DFT results

bare Ta(110), surface Ta atom (bonded to H and 10 Ta, and to 2 Si of the adsorbate; 0.1 Å above the adsorbate-free surface's top heavy atom) beside reacted trisilylamine (split into H3NSi3 (on Ta) and 6 × H (on Ta)), coverage 0.81 per nm² by PBEsol ΔSCF on r²SCAN+rVV10 geometries (remark: its lab check passed, but had no case like this; other products may be lower) -> Ta 4f7/2 binding energy (referenced to the Fermi level, calibrated to one measured line) 21.94 eV, Ta 4f7/2 CLS relative to the substrate component 0.37 eV
bare cubic TaN(100), distorted, surface Ta atom (bonded to 5 N, and to S of the adsorbate; 0.1 Å below the adsorbate-free surface's top heavy atom) beside reacted SF4 (split into S (on Ta) and 4 × F (on Ta)), coverage 0.65 per nm² by r²SCAN ΔSCF on r²SCAN+rVV10 geometries (remark: its lab check passed, but had no case like this; the thin slab distorts; the surface is metastable, as it has a lower form; the slab is probably too thin, so it may be 0.4 eV off; its calibration, in a metal, may not carry over; other products may be lower) -> Ta 4f7/2 binding energy (referenced to the Fermi level, calibrated to one measured line) 24.51 eV
bare (0001) surface of α-Al2O3, Ta atom (bonded to 4 N, and to O of the surface) of intact adsorbed Ta(NtBu)(NEt2)3, adsorbed at an areal density of 0.73/nm² by PBEsol ΔSCF on r²SCAN+rVV10 geometries (remark: its lab check passed, but had no case like this; partly dissociated, with a bond stretched by over 18%; its calibration, in a metal, may not carry over; less sure for a transition metal in a compound) -> Ta 4f7/2 binding energy (referenced to the vacuum level of the adsorbate-free surface, calibrated to one measured line) 29.62 eV